Calculated properties

Crystal & Theory & Remark & Adsorption energy relative to the free atom (negative = bound) [eV] \\
\hline
lone Zn adatom on a coherently strained 2 ML Zn overlayer on Cu(100) & GGA-PBEsol & the same calculation in r2SCAN+rVV10 missed its lab check on metal adatoms; the adatom is metastable, as it's lower once it enters or rearranges the surface; the adatom is partly embedded, or the surface buckles under it; the added element's arrangement is assumed & -1.356 \\
isolated Au adatom on Rh(111) under 1.5% biaxial compressive strain & RPBE & the same calculation in r2SCAN+rVV10 missed its lab check on metal adatoms & -2.415 \\